Calculated properties

Q: What does DFT-r2SCAN give for CdCa₂Cs₃F₉ [P3̄m1]?
A: The mh* (ab plane) is 7.1 m_e and the m*h,∥c is 8.1 m_e.